Calculated properties

HSE06 run on LaAlS3 (C2/c) finished: computed VBM–CBM gap = 3.5 eV
HSE06 run on BiCu2SbSe2S2 (Pmn21) finished: computed VBM–CBM gap = 1.4 eV
r2SCAN run on RbZr2NiIr3PdAl2As2 (P3m1) finished: computed VBM–CBM gap = 0.0 eV
HSE06 run on scandium orthotantalate (Cmmm) finished: computed VBM–CBM gap = 4.2 eV
r2SCAN run on Ag7CmNbV7O8F32 (P1) finished: computed VBM–CBM gap = 0.0 eV
GW (G0W0@r²SCAN) run on Li2MgHfZrN4 (P2/c), start: r²SCAN finished: computed VBM–CBM gap = 2.6 eV
r²SCANh run on CuAl3SnAs4Se (P1) finished: computed VBM–CBM gap = 1.5 eV
r2SCAN run on ReB (P-6m2) finished: computed VBM–CBM gap = 0.0 eV
HSEsol run on Ca4Bi9CdSbO30 (P3) finished: computed VBM–CBM gap = 2.7 eV
HSE06 run on Hf2ZrTa2Fe2Os5Ir3Al5 (C2) finished: computed VBM–CBM gap = 1.3 eV
HSE06 run on CsGaS2-mC64 finished: computed VBM–CBM gap = 3.8 eV
r²SCAN+rVV10 run on CsTi28B32O8N8 (R-3m) finished: computed VBM–CBM gap = 0.0 eV
r²SCAN+rVV10 run on Cs5BiHfO3 (P21/m) finished: computed VBM–CBM gap = 1.3 eV
HSE06 run on ordered CaTe0.5S0.5 (R-3m) finished: computed VBM–CBM gap = 2.1 eV
HSE06 run on Al2SiS (I-42d) finished: computed VBM–CBM gap = 1.8 eV
G0W0 with spin-orbit coupling run on WZ aluminium arsenide finished: computed VBM–CBM gap = 2.7 eV; vs experiment: AlAs (phase not stated): band gap = 2.2 eV (at 0 or 4 K)
HSE06 run on Cd2AlTaO6 (P21/c) finished: computed VBM–CBM gap = 4.1 eV
HSEsol run on Y8(CN2)3N6 (P-31m) finished: computed VBM–CBM gap = 3.2 eV
GW (G0W0@r²SCAN) run on ScAl3C3 (Pnma) finished: computed VBM–CBM gap = 1.0 eV
HSE06 run on CsOH·3H2O (P21/c) finished: computed VBM–CBM gap = 6.5 eV
r²SCAN+U run on LuY8Mn7O24 (P-1) finished: computed VBM–CBM gap = 0.4 eV
HSE06 run on LaYZr2S6 (P21/m) finished: computed VBM–CBM gap = 0.0 eV
HSE06 run on CsDyO2 (P63/mmc) (remark: 4f levels left out) finished: computed VBM–CBM gap = 4.2 eV
r²SCAN+rVV10 run on TiIn31P32 (P-43m) finished: computed VBM–CBM gap = 0.5 eV
HSE06 run on Sr7W5O22 (P-1) finished: computed VBM–CBM gap = 4.2 eV
r2SCAN run on BaGeSe2 (Pbcm) finished: computed VBM–CBM gap = 1.7 eV
HSE06 run on PoO(TeO3) (C2/c) finished: computed VBM–CBM gap = 3.8 eV
r2SCAN run on RbK6Li5Ba5Zn6GeF36 (Cm) finished: computed VBM–CBM gap = 4.5 eV
HSE06 run on PdAg2Se (Cmcm) finished: computed VBM–CBM gap = 0.0 eV
r2SCAN run on TiCoB3 (Cmcm) finished: computed VBM–CBM gap = 0.0 eV
r2SCAN run on Ca2DyTaO6 (P21/c) (remark: 4f levels left out) finished: computed VBM–CBM gap = 4.6 eV
HSE06 run on In4ZrS8 (R3m) finished: computed VBM–CBM gap = 2.0 eV